Formula; Space group; Case; Theory; Remark; Result; observed
MgNi2In; P63/mmc; -; HSEsol; -; electronic density of states near the Fermi level (within about 0.2 eV) 0.388 states/eV per atom; -
Pd12Se15Cl; Pm; -; vdW-DF3-opt2; -; electronic density of states near the Fermi level (within about 0.4 eV) 0.547 states/eV per atom; -
Hf5MoRu4; P4/mmm; -; BEEF-vdW; -; electronic density of states near the Fermi level (within about 0.2 eV) 0.472 states/eV per atom; -
YNiGa (010); Pnma; d_slab = 6.4 Å; r²SCAN; -; surface formation energy 1.54 J m-2; -
CoPd2Ni; R3m; -; r²SCAN; -; magnetic moment 0.87 μB/atom; -
V2IrC; R3m; (11-20) surface, 5.6 Å film; r²SCAN; -; vacuum work function 4.24 eV; -
CrRu2 (001); C2/m; d_slab = 18.1 Å; PBEsol; -; magnetic moment 0.15 μB/atom; -
Sc3Rh (110); Pnma; d_slab = 7.8 Å; WC; -; electronic density of states near the Fermi level (within about 0.2 eV) 1.468 states/eV per atom; -
C; Fd-3m; V_C^{0} center, 54-atom simulation cell, with respect to the elemental phases; Tersoff (force field); -; formation enthalpy 3.46 eV; C (graphite, P63/mmc): vacancy formation energy 7 eV
HfTe5; Cm; two-dimensional (2D) nanosheet, 2-layer-thick film; LDA; doubtful; E_vac − E_VBM 4.71 eV; -
PdGa3Sn (010); P21/m; d_slab = 3.9 Å; HSEsol; -; electronic density of states near the Fermi level (within about 0.2 eV) 0.278 states/eV per atom; -
Ba3NiO4; R-3c; -; DD-PBE0; -; "calculated max. energy gap near E_F 3.329 eV; calculated E_gap (HOMO-LUMO) 3.329 eV; largest local magnetic moment (spin contribution) 1.448 μ_B"; -
Au2Al; -; (001) thin film, ≈11 Å thick, Au → Zn substitution at the outermost Au sites; optPBE-vdW; -; electronic density of states near the Fermi level (within about 0.2 eV) 0.409 states/eV per atom; -
Ga2AlN2P; Imm2; (100) surface, 8.5 Å film; HISS; -; calculated band gap 3.13 eV; -
LuLaO2 (11-20); R-3m; d_slab = 6.7 Å; SG4; -; vacuum work function 2.70 eV; -
Nb13Au3; Amm2; -; r²SCAN; -; electronic density of states near the Fermi level (within about 0.4 eV) 0.814 states/eV per atom; -